First-principles data

Crystal	Case	Theory	Remark	Initial-state Hf 4f binding-energy shift from the perfect crystal (one atom 3.2 Å from the defect's centre) [eV]	Initial-state Hf 4f binding-energy shift from the perfect crystal (one atom 3.6 Å from the defect's centre) [eV]	Initial-state Hf 4f binding-energy shift from the perfect crystal (one atom 3.7 Å from the defect's centre, the lower in value of 2 sorts there) [eV]	Initial-state Hf 4f binding-energy shift from the perfect crystal (mean over 2 atoms 3.7 Å from the defect's centre, the higher in value of 2 sorts there) [eV]
monoclinic HfO2	complex of aluminum substituting for hafnium and sulfur substituting for oxygen, net charge +3, at the O lattice position having 3 Hf atoms 2.04 to 2.14 Å away	r²SCAN	such values missed their lab check, which had only other elements; the frozen core may make Hf's shifts 10 to 20% too large	0.74	0.83	0.52	0.81